Calculated properties

Q: What does LDA on r2SCAN+rVV10 geometries give for the 180-degree domain wall lying in (010) in ferroelectric Pca21 HfO2 (with the tetragonal pattern reversed and the polar layers shifted by half a cell, at -1% biaxial strain across the polar axis) (remark: not checked against measurements; the cell's two walls differ; a lower form on the path isn't counted)?
A: The wall energy is 340.1 mJ/m² and the barrier for the whole wall to move one step (with oxygen staying in its cation tetrahedron) is 513.3 mJ/m².

Q: What does r2SCAN+rVV10 give for the 180-degree domain wall lying in (100) in ferroelectric Pca21 ZrO2 (with polar layers in register and the tetragonal pattern intact, strained -2% biaxially in the plane normal to the polar axis) (remark: not checked against measurements)?
A: The wall energy is 251.7 mJ/m², the barrier for the whole wall to move one step (with oxygen staying in its cation tetrahedron) is 46.4 mJ/m², the field that removes the barrier for the whole wall to move at 0 K (with oxygen staying in its cation tetrahedron) is 3.9 MV/cm, the change in polarization across the wall (with oxygen staying in its cation tetrahedron) is 121.3 μC/cm² and the expansion across the wall is -1 pm.

Task: estimate the LDA on r2SCAN+rVV10 geometries result for the 180° domain wall on (010) in polar orthorhombic (Pca21) Hf0.5Zr0.5O2 (with the tetragonal pattern kept and the polar layers in register, cations ordered in planes that alternate along b) (remark: not checked against measurements).
Answer: wall energy 394.4 mJ/m² and barrier for the whole wall to move one step (with oxygen staying in its cation tetrahedron) 39.6 mJ/m²